Calculated properties

When a W substitutional on Ta in hexagonal TaNb2N3 (P-6m2) (1 out of 4) is calculated with DFT (r2SCAN) (remark: doubtful: it includes the strain energy of another functional's geometry), the substitution energy is 1.69 eV. We ran DFT (LDA) on a neutral La vacancy defect in tetragonal LaNiSi (I4_1md) (30-atom cell, chemical potentials of the pure elements) and found that its E_f is 4.43 eV. We ran DFT-PBEsol on hexagonal HfTiN2 (P-6m2) and found that its density of states N(E) averaged over approximately EF ± 0.2 eV is 0.267 states/eV per atom, its average band velocity magnitude at EF is 4.252 10⁵ m/s, its polycrystalline shear modulus in the Voigt-Reuss-Hill approximation is 160.7 GPa, its Hill-averaged Young's modulus is 405.3 GPa, its C11 is 546.3 GPa and its C12 is 157.2 GPa. We ran DFT-PBEsol on the (11-20) surface of Y2CoAgBi2 (R3m) (7.0 Å film) and found that its surface formation energy is 1.07 J m⁻².